Calculated properties

| compound | method | remark | result |
|---|---|---|---|
| tetragonal BaTiO$_3$(100)/orthorhombic Ba$_2$PdF$_6$(100) heterostructure | r2SCAN+rVV10 with HSE06 band edges | - | valence band discontinuity ΔE$_v$ (positive if higher in the film) -0.09 eV; conduction band discontinuity ΔE$_c$ (positive if higher in the film) -0.83 eV |
| trigonal BaMg$_2$Bi$_2$(10$\bar{1}$1)/trigonal SrMg$_2$Sb$_2$(10$\bar{1}$1) heterostructure | r2SCAN+rVV10 with HSE06 band edges | this method missed its lab check | valence band discontinuity ΔE$_v$ (positive if higher in the film) 0.85 eV |
| tetragonal Bi$_2$OS$_2$(001)/kesterite Cu$_2$ZnGeTe$_4$(001) heterostructure | r2SCAN+rVV10 with HSE06 band edges | - | valence band discontinuity ΔE$_v$ (positive if higher in the film) -0.41 eV; conduction band discontinuity ΔE$_c$ (positive if higher in the film) -0.07 eV |
| orthorhombic FeSe$_2$(001)/rhombohedral RbNdS$_2$(10$\bar{1}$4) heterostructure | r2SCAN+rVV10 with HSE06 band edges | 4f levels left out | valence band discontinuity ΔE$_v$ (positive if higher in the film) 0.39 eV; conduction band discontinuity ΔE$_c$ (positive if higher in the film) -1.13 eV |
| tetragonal CdSnP$_2$(101)/tetragonal AgAlSe$_2$(101) heterostructure | r2SCAN+rVV10 with dielectric-dependent hybrid r2SCAN band edges | this method missed its lab check | valence band discontinuity ΔE$_v$ (positive if higher in the film) 0.58 eV |
| R-3m Bi2Te3(0001) on P6322 BaAl2O4(0001) | r2SCAN+rVV10 with HSE06 band edges | - | valence band discontinuity ΔE$_v$ (positive if higher in the film) 1.46 eV; conduction band discontinuity ΔE$_c$ (positive if higher in the film) -4.10 eV |
| tetragonal Zn$_3$P$_2$(001)/cubic ZnGa$_2$O$_4$(100) heterostructure | r2SCAN+rVV10 with HSE06 band edges | this method missed its lab check | valence band discontinuity ΔE$_v$ (positive if higher in the film) 2.50 eV; conduction band discontinuity ΔE$_c$ (positive if higher in the film) -0.75 eV |